Calculated properties

Task: estimate the BLYP result for LiPt (space group P-6m2, no. 187) (remark: doubtful).
Answer: density of states N(E) averaged over approximately EF ± 0.2 eV 0.333 states/eV per atom

Task: estimate the GGA-PBE result for gold (external pressure of 6 GPa).
Answer: density of states N(E) averaged over approximately EF ± 0.2 eV 0.284 states/eV per atom, average vF 13.43 10⁵ m/s, isotropic shear modulus μ (Hill approximation) 24.53 GPa, VRH Young's modulus 70.30 GPa, C11 192.7 GPa and C12 166.0 GPa
Experiment gives Au (Fm-3m) at ambient pressure a shear modulus of 27 GPa (approximate value) and a Young's modulus of 74.5 GPa (electrodeposit). Experiment gives Au (fcc, Fm-3m) at ambient pressure a C11 of 191 GPa and a C12 of 163 GPa (298 K).

Task: estimate the vdW-DF-cx result for RuIr (space group P-6m2, no. 187) (in the LiIr lattice).
Answer: density of states N(E) averaged over approximately EF ± 0.2 eV 0.885 states/eV per atom

Q: What does GGA-PBEsol give for RuCuTi2 (space group P4/mmm, no. 123)?
A: The density of states N(E) averaged over approximately EF ± 0.2 eV is 0.954 states/eV per atom, the average vF is 2.691 10⁵ m/s, the isotropic shear modulus μ (Hill approximation) is 66.00 GPa, the VRH Young's modulus is 176.6 GPa, the C11 is 278.6 GPa and the C12 is 148.9 GPa.

Q: What does LDA give for CuMgAs (space group P4/nmm)?
A: The density of states N(E) averaged over approximately EF ± 0.2 eV is 0.348 states/eV per atom.

Q: What does RPBE give for SrZn2Ge2 (space group I4/mmm, no. 139)?
A: The density of states N(E) averaged over approximately EF ± 0.2 eV is 0.210 states/eV per atom.

Q: What does GGA-PBEsol give for dihafnium silicide (space group I4/mcm, no. 140)?
A: The density of states N(E) averaged over approximately EF ± 0.2 eV is 0.408 states/eV per atom, the directionally averaged bare plasma frequency is 3.617 eV, the ab-plane unscreened plasma frequency is 2.801 eV, the intraband plasma frequency ωp (E ∥ c) is 4.854 eV, the direction-averaged ρλ is 18.88 10⁻¹⁶ Ω m² and the ab-plane ρ × λ is 29.35 10⁻¹⁶ Ω m².

Q: What does r²SCAN give for SrSnP (space group P4/nmm, no. 129)?
A: The density of states N(E) averaged over approximately EF ± 0.2 eV is 0.263 states/eV per atom.

Task: estimate the LDA result for TiCu2In (space group Fm-3m, no. 225) (in the TiCu2Al lattice).
Answer: density of states N(E) averaged over approximately EF ± 0.2 eV 0.414 states/eV per atom, average vF 4.997 10⁵ m/s, isotropic shear modulus μ (Hill approximation) 76.85 GPa, VRH Young's modulus 207.6 GPa, C11 274.9 GPa and C12 209.8 GPa

Task: estimate the GGA-PBEsol result for L11 PtAg.
Answer: density of states N(E) averaged over approximately EF ± 0.2 eV 0.398 states/eV per atom and average vF 8.399 10⁵ m/s

Task: estimate the r²SCAN result for Ti3NbN4 (space group P4/mmm).
Answer: density of states N(E) averaged over approximately EF ± 0.2 eV 0.410 states/eV per atom

Task: estimate the r²SCAN result for TiMoN (space group I41md).
Answer: density of states N(E) averaged over approximately EF ± 0.2 eV 0.691 states/eV per atom, isotropic shear modulus μ (Hill approximation) 101.8 GPa, VRH Young's modulus 265.7 GPa, C11 437.2 GPa, C12 202.6 GPa and C13 149.8 GPa